Calculated properties

* (10-11)-oriented Th₅Bi₃ surface (space group P6₃/mcm, No. 193), outermost layer a half-occupied layer of Th, subsurface Bi, Th, ThBi, Th, Bi, 2 Th and Bi: r2SCAN+rVV10 surface energy σ 1.1 J/m²
* (11-20)-oriented Ca₄RuO₆ surface (space group R-3c, No. 167), outermost layer Ca₂O₂, subsurface Ca: r2SCAN surface energy σ 1.0 J/m²
* (001)-oriented Zr₃C₂O surface (space group C2/m, No. 12), outermost layer a half-occupied layer of CO₂, subsurface 3 Zr: r2SCAN surface energy σ 2.2 J/m²
* (20-1)-oriented α-Zr₂O(PO₄)₂ surface (space group C2/m, No. 12), outermost layer O, subsurface O and P: r2SCAN surface energy σ 0.7 J/m²
* TmRh3B (space group Pm-3m), (111) surface, ending in half a plane of B over TmRh3: r2SCAN surface energy σ 2.3 J/m²
* (001)-oriented MgNiIr surface (space group Imma, No. 74), outermost layer a half-occupied layer of Ni, subsurface Mg: r2SCAN surface energy σ 1.8 J/m²
* (210)-oriented CoB surface (space group Pnma, No. 62), outermost layer B, subsurface Co: r2SCAN surface energy σ 2.4 J/m²
* (01-12)-oriented BaMgAu₂Zn₂ surface (space group P-3m1, No. 164), outermost layer Au, subsurface BaMgZn₂: r2SCAN surface energy σ 0.7 J/m²
* (110)-oriented Sr₂Ir surface (space group Fm-3m, No. 225), outermost layer a half-occupied layer of Sr₂Ir, subsurface Sr₂Ir: r2SCAN surface energy σ 0.6 J/m²
* (211)-oriented beta-Mn-type Mo₃Co₂N surface, outermost layer Mo, subsurface 2 Mo: r2SCAN surface energy σ 2.7 J/m²
* (010)-oriented AgHfF₅ surface (space group Immm, No. 71), outermost layer F, subsurface AgHfF₃: r2SCAN surface energy σ 0.2 J/m²
* MnV2O6 (space group C2/c), (100) surface, ending in O over O, V and O: r2SCAN+U surface energy σ 0.6 J/m²
* (001)-oriented CoPd surface (space group Cmcm, No. 63), outermost layer CoPd, subsurface CoPd: r2SCAN surface energy σ 1.8 J/m²
* (10-11)-oriented LaZrNi₂Ge₂ surface (space group P-3m1, No. 164), outermost layer a half-occupied layer of Zr, subsurface Ni: r2SCAN surface energy σ 1.6 J/m²
* Rb3MnH5 (space group I4/mcm), (100) surface, ending in Rb over 2 H: r2SCAN surface energy σ 0.2 J/m²
* (110)-oriented C₂H₇N₄NaO₂ surface (space group Pnma, No. 62), outermost layer H (out of H₄N₄), subsurface H (out of NaCHO₂), C (out of CHN₂), a half-occupied layer of H, HN₂ (out of CHN₂), NaCO₂ (out of NaCHO₂), H, H₃N₄ (out of H₄N₄) and H: r2SCAN+rVV10 surface energy σ 0.3 J/m²